First-principles data

Within r2SCAN+rVV10, FeVSe3 (P2_1) is found to have a maximum sphere-projected spin moment of 3.27 Bohr magnetons and a stabilization energy of the best altermagnetic state over the best competing magnetic state of -94 meV per magnetic atom.
Within r2SCAN+rVV10, Ni2FeSe6 (C2/m) is found to have a maximum sphere-projected spin moment of 1.63 Bohr magnetons.
Ag3Hf2F14 (P-1) was studied in r2SCAN, where its maximum sphere-projected spin moment equals 0.62 Bohr magnetons.